r2SCAN predicts that a Si dangling bond backed by three Si atoms near the interface of SiO₂ on Si₀.₇₅Ge₀.₂₅(001) under strain to Si (0.8 Å into the Si0.75Ge0.25 from interface 2, total charge 0, reaction: Si• + H2 → Si-H + H) (remark: one path at one site in one model; the released atom ends up bonded, not free; an end point may not be fully relaxed; the path dips below its end; only H's modes are counted; the same calculation in HSE06 missed its lab check) has a zero-point vibrational energy (ZPVE) correction to the forward barrier height, with H of -0.112 eV, a ZPE correction to the forward barrier (D) of -0.079 eV, a ZPE correction to the reverse activation energy (H) of -0.122 eV, a change in reverse barrier height due to zero-point energy, D case of -0.087 eV, a ZPE(final state) − ZPE(initial state), H isotope of 0.010 eV and a ΔE_ZPE (reaction, D) of 0.007 eV. r2SCAN gives an O dangling bond (backed by one Si) near the interface of SiO2 on Si(001) (3.8 Å into the amorphous SiO2 from interface 1, total charge 0, reaction: O-H + H′2 → O-H′ + HH′) (remark: one path at one site in one model; the reactants have a lower arrangement; only H's modes are counted; the same calculation in HSE06 missed its lab check) a zero-point vibrational energy (ZPVE) correction to the forward barrier height, with H of -0.056 eV, a ZPE correction to the forward barrier (D) of -0.040 eV, a ZPE correction to the reverse activation energy (H) of -0.029 eV, a change in reverse barrier height due to zero-point energy, D case of -0.021 eV, a ZPE(final state) − ZPE(initial state), H isotope of -0.027 eV and a ΔE_ZPE (reaction, D) of -0.019 eV.